First-principles data

compound & space group & system & method & remark & result \\
\hline
OH on Se's site in free-standing monolayer WSe2 (2H) under 2% biaxial compression & - & - & r2SCAN+rVV10 & not checked against measurements & formation energy when neutral (from O2 gas, H2 gas and solid Se) -0.61 eV \\
bare (110) face of GaAs & - & N atom (bonded to 2 C and Ta; one of 4 alike) of intact adsorbed Ta(NMe2)5, adsorbed at a surface density of 0.74 × 10¹⁴ per cm² & PBEsol ΔSCF on r2SCAN+rVV10 geometries & not checked against measurements & core-level N 1s binding-energy shift relative to N bonded to 2 C and Ta in gaseous Ta(NMe2)5, a mean over 5 such atoms -0.06 eV \\
beta-Si$_3$N$_4$ & P6$_3$/m, No. 176 & complex of B at the Si position and O at the N position (BSi–ON), 3-fold Si-coordinated N site, mean distance 1.74 Å, total magnetic moment 1 μB for q = -1 and 0 μB for q = -2, metastable configuration for q = -2 & DFT-HSE06 & one charge is never the lowest (negative U); the pair isn't bound at some charges; such values missed their lab check & spectral width of the emission at T = 0 K (h⁺ capture, initial q = -2) 0.82 eV \\
Ca-Sn co-doped wurtzite GaN with 4.17% Ca and 4.17% Sn on the cation sites & - & zero stress, one Ga$_{44}$Ca$_2$Sn$_2$N$_{48}$ special quasirandom structure (SQS), single-domain & DFT-r2SCAN & not checked against measurements & e33 0.82 C/m²; e31 -0.42 C/m²; e15 -0.30 C/m²; clamped-film piezoelectric coefficient e$_{31}$,f -0.65 C/m² \\
HCHO on EtCp-precovered Mo(110) (2.3 EtCp/nm²) & - & surface cell area 1.75 nm² & rev-vdW-DF2 & - & Bader charge on the adsorbate (net) -1.02 e; work function shift upon adsorption 0.07 eV; highest harmonic vibrational frequency of the adsorbate 2902 1/cm \\
one adsorbed Os atom on an Pd(111) substrate & - & - & RPBE & the same calculation in r2SCAN+rVV10 missed its lab check on metal adatoms; functionals disagree on its spin; the slab's magnetism may be an artefact & adatom adsorption energy, E$_{ads}$ = E(slab+atom) − E(slab) − E(atom) -4.026 eV \\
(0001)-oriented wurtzite-type AlN between Ru(0001) electrodes at zero bias & - & 8 cation planes thick, hcp Ru strained to fit the film, abrupt single-domain model, with 1/3 N removed for each outermost cation at its top interface, at the bottom electrode & LDA on r2SCAN+rVV10 geometries & the same calculation in r2SCAN+rVV10 missed its lab check; a band edge may be pinned at the Fermi level; includes any change in the interface's bonding & switching-induced shift of the electron injection barrier (P away from minus toward the electrode) -0.24 eV \\
H-terminated Si(111) with 7.8 H per nm² replaced by Cl & - & one impact of a neutral 25 eV Ar atom, along the normal, straight-in line passing 1.72 Å from Cl (z = +2.1 Å) and 1.72 Å from Si (z = 0), z from the top, slab at 0 K & PBEsol on r2SCAN geometries & not checked against measurements; one trajectory, not a mean & permanent energy change from the Ar impact (relaxed slab with the Ar and any ejected species at rest, vs. untouched slab and free projectile) 5.73 eV \\